Calculated properties

Crystal	Case	Functional	Remark	Result
Q³ α-cristobalite SiO₂(101) surface (4.9 SiOH nm⁻²)	band of the O-H stretch of OH bonded to Hf and Sn (one mode per cell) at the reacting site after the step Sn-O-H* + HfCl4 → Sn-O-HfCl3* + HCl (earlier: SnCl4 binds at O-H and loses Cl as HCl, then H2O replaces the grafted group's Cl with OH, releasing HCl (three times)), 1.6 nm² cell	DFT-PBEsol	not checked against measurements; the product may have lower forms; rough, from few k-points	infrared intensity per cell, sum of the two in-plane polarizations 100 km/mol
amorphous InGaZnO4 with 6.9 OH per nm²	band of the bend of OH bonded to Ga and Ti (the higher in wavenumber of 2 such; one mode per cell) at the reacting site after the step O-H* + TiCl4 → O-TiCl3* + HCl, 1.2 nm² cell	DFT-PBEsol	not checked against measurements; one small patch, and a learned potential made the glass; the product may have lower forms	IR intensity per cell with the field normal to the surface 80 km/mol
clean Mo(110) surface	band of the up-and-down vibration of H bonded to three Mo (mixed with the in-plane vibration of H bonded to three Mo; one mode per cell) at the reacting site after the step AlHMe2 → AlMe2* + H*, 1.1 nm² cell	r2SCAN+rVV10	not checked against measurements; the product may have lower forms	IR intensity per cell with the field normal to the surface 0.2 km/mol
clean Si(001)-2×1	band of the Sn-B stretch of BH2 bonded to Si and Sn (one mode per cell) at the reacting site after the step BH3(g) → BH2* + H* (at the two atoms of one dimer (bare Si and bare Sn)), 2.4 nm² cell	DFT-PBEsol	not checked against measurements; the product may have lower forms; rough, from few k-points	infrared intensity per cell, sum of the two in-plane polarizations 10 km/mol
NH₂/NH-terminated β-Si₃N₄(101̄0) (4.5 NH₂ nm⁻², 4.5 NH nm⁻²)	band of the scissor of NH2 bonded to Si (6 modes per cell) at the reacting site before the step N-H* + HfCl4 → N-HfCl3* + HCl, 1.3 nm² cell	r2SCAN+rVV10	not checked against measurements	IR intensity per cell with the field normal to the surface 130 km/mol
otherwise H-passivated (110) surface of Ge	band of the Ge-H stretch of GeH bonded to three Ge (one mode per cell) beside the reacting site before the step GeH4(g) → GeH3* + H* (at two bonded surface atoms (bare Ge and bare Ge)), 1.4 nm² cell	rev-vdW-DF2	not checked against measurements	IR intensity per cell with the field normal to the surface 15 km/mol
hydroxylated α-Al₂O₃(0001) with a bridging OH density of 15.3 nm⁻²	band of the C-C stretch of CH bonded to two C (mixed with the antisymmetric deformation of CH3 bonded to C; bend of CH bonded to two C; the lower in wavenumber of 2 such; one mode per cell) at the reacting site after the step O-H* + Hf(MeCp)2Me(OMe) → O-Hf(MeCp)2(OMe)* + CH4, 1.4 nm² cell	rev-vdW-DF2	not checked against measurements; the product may have lower forms	IR intensity per cell with the field normal to the surface 0.0 km/mol
bare Ru(0001)	band of the C-C stretch of CH3 bonded to C (mixed with the rock of CH3 bonded to C; the highest in wavenumber of 4 such; 2 modes per cell) at the reacting site after the step SiH3(NiPr2) → SiH3* + NiPr2*, 1.0 nm² cell	DFT-PBEsol	not checked against measurements; the product may have lower forms	IR intensity per cell with the field normal to the surface 2.2 km/mol
(2×2)-O/Ir(111), 0.25 ML in fcc hollow sites	band of the bend of CH bonded to two C and Pt (mixed with the bend of CH bonded to two C, Ir and Pt; the 2nd highest in wavenumber of 6 such; one mode per cell) at the reacting site after the step Pt(MeCp)Me3 → C9H15Pt* + H* (Pt(MeCp)Me3 dissociates at a C-H bond of the ring's methyl), 1.0 nm² cell	r2SCAN+rVV10	not checked against measurements; the product may have lower forms	IR intensity per cell with the field normal to the surface 0.0 km/mol
clean Ag(111) surface	band of the umbrella of CH3 bonded to Si (3 modes per cell) at the reacting site after the step SiMe3(NMe2) → SiMe3* + NMe2*, 1.2 nm² cell	DFT-PBEsol	not checked against measurements; the product may have lower forms	IR intensity per cell with the field normal to the surface 2.0 km/mol
GaAs(110) with OH and H coadsorbed one per site on all first-layer Ga and As atoms respectively	band of the umbrella of CH3 bonded to Si (3 modes per cell) at the reacting site after the step O-H* + SiMe3(NMe2) → O-SiMe3* + HNMe2, 1.4 nm² cell	DFT-PBEsol	not checked against measurements; the product may have lower forms	IR intensity per cell with the field normal to the surface 14 km/mol
bare Cu₂O(111)	band of the antisymmetric Cu-O stretch of O bonded to three Cu and Hf (one mode per cell) at the reacting site after the step HfCl4 → HfCl3* + Cl*, 1.2 nm² cell	r2SCAN+rVV10	not checked against measurements; another termination may be more stable; the product may have lower forms	IR intensity per cell with the field normal to the surface 0.1 km/mol
zincblende ZnS(110) surface with one H₂S adsorbed per surface Zn atom and 1/3 of the molecules dissociated to SH + H	band of the scissor of SH2 bonded to Zn (the higher in wavenumber of 2 such; one mode per cell) at the reacting site after the step S-H* + SiMe3(NMe2) → S-SiMe3* + HNMe2, 1.2 nm² cell	DFT-PBEsol	not checked against measurements; the product may have lower forms	IR intensity per cell with the field normal to the surface 0.4 km/mol
clean (001) surface of Si₀.₂₅Ge₀.₇₅, 2×1-reconstructed	band of the Si-Si stretch of SiH3 bonded to Si (mixed with the motion of the slab's own bonds; one mode per cell) at the reacting site after the step Si2H6(g) → Si2H5* + H* (at the two atoms of one dimer (bare Si and bare Si)), 2.5 nm² cell	rev-vdW-DF2	not checked against measurements; the product may have lower forms	IR intensity per cell with the field normal to the surface 0.0 km/mol
hydroxylated bixbyite-phase Y₂O₃(111) with 3.1 × 10¹⁴ bridging OH per cm²	band of the antisymmetric Si-C stretch of CH3 bonded to Si (mixed with the rock of CH3 bonded to Si; 2 modes per cell) at the reacting site after the step O-H* + SiMe3(NMe2) → O-SiMe3* + HNMe2, 1.9 nm² cell	r2SCAN+rVV10	not checked against measurements; the product may have lower forms	IR intensity per cell with the field normal to the surface 0.4 km/mol
4H-SiC(0001), with one H on each top Si atom	band of the antisymmetric C-H stretch of CH3 bonded to N (the highest in wavenumber of 3 such; 3 modes per cell) at the reacting site after the step Si-H* + Hf(NMe2)4 → Si-Hf(NMe2)3* + HNMe2, 1.0 nm² cell	r2SCAN+rVV10	not checked against measurements; the product may have lower forms	IR intensity per cell with the field normal to the surface 0.1 km/mol
clean Rh(111) surface	band of the wag of NH2 bonded to two Rh (2 modes per cell) at the reacting site after the step N2H4 → NH2* + NH2* (N2H4 dissociates at its N-N bond), 1.0 nm² cell	DFT-PBEsol	not checked against measurements; the product may have lower forms	IR intensity per cell with the field normal to the surface 0.0 km/mol
bare GaN(10-10)	band of the rock of CH3 bonded to N (the 2nd highest in wavenumber of 3 such; one mode per cell) at the reacting site after the step SiMe3(NMe2) → SiMe3* + NMe2*, 1.0 nm² cell	rev-vdW-DF2	not checked against measurements; the product may have lower forms	IR intensity per cell with the field normal to the surface 0.0 km/mol
AlN(101̄0) with NH₂ and H coadsorbed one per site on all first-layer Al and N atoms respectively	band of the wag of NH2 bonded to Al (mixed with the rock of NH2 bonded to Al; the higher in wavenumber of 2 such; one mode per cell) at the reacting site after the step N-H* + HfCl4 → N-HfCl3* + HCl, 0.9 nm² cell	HSE06-D3(BJ)	not checked against measurements; this method's intensities are noisy here, and weak ones by twofold or more; the product may have lower forms	IR intensity per cell with the field normal to the surface 2.2 km/mol
clean W(110) surface	band of the symmetric W-C stretch of C bonded to O, Ru and three W (mixed with the Ru-C stretch of C bonded to O, Ru and three W; one mode per cell) at the reacting site after the step Ru(dmbd)(CO)3 → Ru(dmbd)(CO)2* + CO* (dmbd = 2,3-dimethylbutadiene), 1.1 nm² cell	rev-vdW-DF2	not checked against measurements; the product may have lower forms	IR intensity per cell with the field normal to the surface 6.9 km/mol
hydroxylated (1̄11) surface of monoclinic HfO₂ with 2.3 terminal OH/nm² and 2.3 bridging OH/nm²	band of the antisymmetric Hf-O stretch of O bonded to two Hf (one mode per cell) at the reacting site before the step (O)2HfCl2* + H2O → (O)2HfCl(OH)* + HCl (earlier: HfCl4 binds at O-H and loses Cl as HCl, then the grafted group loses Cl as HCl to another O-H), 1.3 nm² cell	rev-vdW-DF2	not checked against measurements	IR intensity per cell with the field normal to the surface 140 km/mol